WOCl4 adsorbed on Si-terminated tetragonal WSi2(112) precovered with 3.2 N(CH3)2 per nm², 1.24 nm² cell; rev-vdW-DF2; nearest surface Si distance from adsorbate W: 2.53 Å; shortest W-W bond length at the adsorbate/surface interface: 3.38 Å; nearest surface Si distance from adsorbate Cl: 2.22 Å; nearest surface Si distance from adsorbate O: 1.78 Å; longest W-Cl bond length in the adsorbate: 2.72 Å; W–O bond length in the adsorbate: 1.82 Å